{"formula": "SrS3O9", "sg": "P2_1", "xc": "r2SCAN meta-GGA", "formation energy per atom [eV per atom]": -1.7}
{"formula": "MgZn2Ga", "sg": "P4/mmm", "xc": "r2SCAN meta-GGA", "bare conduction-electron plasma energy E_p [eV]": 10.08, "unscreened plasma energy (minimum over polarisation directions) [eV]": 9.90, "lowest plasmon energy [eV]": 12.85, "negative of the ratio of the real to the imaginary part of the permittivity at 633 nm": 1.1, "total solar absorptance of an opaque surface [%]": 14, "fraction of daylight transmitted by a 10-nm-thick film [%]": 10}
{"formula": "AcAuAsH", "sg": "P3m1", "xc": "r2SCAN meta-GGA", "conduction-band effective mass parallel to the ab plane [m0]": 0.34, "m_e*[001] [m0]": 0.44}
{"formula": "Mg2Pt9In", "sg": "P4/mmm", "xc": "r2SCAN meta-GGA", "remark": "metallic, and in good metals electrons carry most of the heat", "Pugh ratio (K/G)": 2.65, "longitudinal speed of sound [km/s]": 4.30, "transverse acoustic velocity [km/s]": 2.15, "average elastic wave velocity v_m [km/s]": 2.42, "Θ_D [K]": 289, "κ_min [W/m·K]": 0.77}
{"formula": "La4PtPS2", "sg": "P2/m", "xc": "r²SCAN+rVV10", "distance between the nearest lanthanum and phosphorus atoms [Å]": 2.96, "distance between the nearest lanthanum and platinum atoms [Å]": 2.97, "distance between the nearest lanthanum and sulfur atoms [Å]": 2.97}
{"formula": "IrAs3O9", "sg": "P-1", "xc": "r2SCAN meta-GGA", "formation energy per atom [eV per atom]": -1.1}
{"formula": "Sc3PS2", "sg": "P-3m1", "xc": "r2SCAN meta-GGA", "second-order elastic constant C11 [GPa]": 185, "second-order elastic constant C12 [GPa]": 53.4, "second-order elastic constant C13 [GPa]": 69.9, "second-order elastic constant C33 [GPa]": 166, "second-order elastic constant C44 [GPa]": 83.6, "second-order elastic constant C14 [GPa]": 24.2}
{"formula": "Sr3GeTe4", "sg": "Pmn2_1", "xc": "r²SCAN+rVV10 shifted to the HSE06 gap", "RI (long-wavelength limit)": 2.64, "high-frequency dielectric constant": 6.99, "real part of the complex refractive index at 589 nm": 3.02, "Δn (long-wavelength limit)": 0.097, "Δn(589 nm)": 0.079, "photon energy hν at the 1 per micron onset of direct absorption [eV]": 2.33}
{"formula": "UIBrF", "sg": "R3m", "xc": "HSE06 hybrid DFT", "computed minimum direct band gap [eV]": 2.28}
{"formula": "WFeRhIr", "sg": "I-4m2", "xc": "r2SCAN meta-GGA", "atomic volume [Å³ per atom]": 14}
{"formula": "AgAuZn3", "sg": "Cmcm", "xc": "r2SCAN meta-GGA", "atomic volume [Å³ per atom]": 16}
{"formula": "La4AgGaO", "sg": "Cmcm", "xc": "r2SCAN meta-GGA", "spectral reflectance R(λ) at 450 nm [%]": 52, "spectral reflectance R(λ) at 550 nm [%]": 50, "spectral reflectance R(λ) at 633 nm [%]": 53, "spectral reflectance R(λ) at 650 nm [%]": 54}